An N atom (bonded to N and O) of intact adsorbed N2O on fluorine-terminated m-HfO2(001) with a bridging F density of 7.6 nm⁻² (coverage 0.95 per nm²) was studied in r2SCAN ΔSCF on r2SCAN+rVV10 geometries (remark: not checked against measurements; one of several forms of this termination; the surface is metastable, as it has a lower form; less sure, as electrons probably drifted into a level that the hole pulls down), where its core-level N 1s binding-energy shift (relative to N bonded to N and O in gaseous N2O) equals -0.87 eV and its final-state (screening) part of the N 1s shift (relative to N bonded to N and O in gaseous N2O) equals -1.96 eV.
A substitutional Cu impurity at the Si site in sinoite (disilicon dinitride oxide) (charge -3, atom: N with 2 Si at 1.62 to 1.63 Å and 1 Cu at 1.95 Å, 2.0 Å from the defect) was studied in HSE06 ΔSCF on r2SCAN geometries (remark: such values missed their lab check), where its N 1s binding energy shift with respect to the pristine bulk equals -3.93 eV.
An N atom (bonded to 4 Ga at 1.98 to 2.15 Å and 1 Al at 2.21 Å; 4.9 Å from the defect's centre; 1.4 Å into the GaN from the interface at the Ga face (0001) of GaN) at an N vacancy (charge +3; 3.5 Å into the Al0.25Ga0.75N from the interface at the Ga face (0001) of GaN) in a stack of coherently strained Al0.25Ga0.75N on GaN(0001) was studied in r2SCAN ΔSCF on HSE06 geometries (remark: atoms' shifts narrowly missed their lab check; one small model of the interface; the alloy is an ordered stand-in), where its N 1s core-level shift relative to the same atom in the defect-free structure equals 1.17 eV.